First-principles data

RPBE gives Fe diffusion along the Σ5 (310)[001] symmetric tilt grain boundary in fcc Cu (remark: the same calculation in r2SCAN missed its lab check) an E(substitutional Fe) − E(most stable Fe state there) of 0.00 eV, an E(Fe_Cu + V_Cu pair) − E(most stable Fe state there) of 0.58 eV and an energy penalty for Fe as an interstitial or interstitialcy relative to its most stable state there of 0.28 eV.